{"formula": "NiZn₂Si₂", "sg": "C2/m", "xc": "r2SCAN", "field gradient Vzz (Ni) [×10²¹ V/m²]": 1.55, "field gradient's asymmetry (Ni)": 0.91, "quadrupole coupling size (Ni) [MHz]": 6.06, "highest NQR line (Ni) [MHz]": 3.42}
{"formula": "Li₂UF₆", "sg": "P3̄1m", "xc": "r2SCAN+U", "sizes of spin moments (with spin-orbit coupling, U) [μB]": 1.59, "net spin moment (with spin-orbit coupling) [μB per formula unit]": 1.91}
{"formula": "Sc₅Ir₂Au₂", "sg": "Cmce", "xc": "r2SCAN", "colour CIELAB (L*)": 77, "colour CIELAB (a*)": 4, "colour CIELAB (b*)": 3, "colour CIELAB (C*)": 5}
{"formula": "Ba₂As₃O₆Br", "sg": "P2₁/m", "xc": "r2SCAN shifted to the HSE06 gap", "refractive index at long wavelengths": 1.85, "electronic permittivity": 3.42, "refractive index at 589 nm": 1.89, "birefringence at long wavelengths": 0.055, "birefringence at 589 nm": 0.060, "Abbe number": 31}
{"formula": "FeSnF₆", "sg": "C2/m", "xc": "r2SCAN+U", "mean Bader charge (Fe) [e]": 1.67, "mean Bader charge (Sn) [e]": 2.88, "mean Bader charge (F) [e]": -0.76}
{"formula": "AgCrTaS4", "sg": "Imma", "xc": "r2SCAN", "shear modulus [GPa]": 24.6, "Young's modulus [GPa]": 67.1, "Poisson ratio": 0.36, "density [g/cm³]": 5.66, "hydrostatic bulk modulus [GPa]": 82.6, "universal anisotropy index": 0.59}
{"formula": "TbMn₄Al₈", "sg": "I4/mmm", "xc": "r2SCAN", "remark": "metallic, and in good metals electrons carry most of the heat", "bulk over shear modulus": 1.16, "longitudinal sound speed [km/s]": 6.49, "transverse sound speed [km/s]": 4.11, "mean sound speed [km/s]": 4.52, "Debye temperature [K]": 540, "minimum lattice thermal conductivity [W/(m K)]": 1.3}
{"formula": "ZrZnGa", "sg": "P-6m2", "xc": "r2SCAN", "nearest neighbours (Zn–Ga) [Å]": 2.46, "nearest neighbours (Zr–Zn) [Å]": 2.95}
{"formula": "Mg₂Pt₄CuSi₃", "sg": "P4̄m2", "xc": "r2SCAN", "width of hyperbolic range [eV]": 0.00, "mean interband ε2 from 800 to 2500 nm": 49}
{"formula": "TlCaBiCl₆", "sg": "P3̄1c", "xc": "r2SCAN", "r2SCAN gap without the coupling [eV]": 3.95}
{"formula": "Fe₇Sb₁₀O₁₈Cl₈", "sg": "P1̄", "xc": "r2SCAN+U+rVV10", "elastic constant (C24) [GPa]": 8.6, "elastic constant (C25) [GPa]": 5.5, "elastic constant (C26) [GPa]": -13.9, "elastic constant (C34) [GPa]": 2.7, "elastic constant (C35) [GPa]": 16.4, "elastic constant (C36) [GPa]": -5.3}
{"formula": "SrCuZn(PO₄)₂", "sg": "P1̄", "xc": "r2SCAN+U", "electrons per atom (filled shells, Cu 3d)": 9.2, "band centre from the valence band top (filled shells, Cu 3d) [eV]": -3.14, "electrons per atom (filled shells, Zn 3d)": 9.9, "band centre from the valence band top (filled shells, Zn 3d) [eV]": -4.35, "electrons per atom (filled shells, P 3p)": 1.0, "band centre from the valence band top (filled shells, P 3p) [eV]": -5.12}